{"compound": "TiWN", "space_group": "I41md", "method": "OFR2", "calculated band gap [eV]": 0.00}
{"compound": "Cu2Si", "space_group": "P-62m", "method": "HSE06 hybrid DFT", "calculated band gap [eV]": 0.00}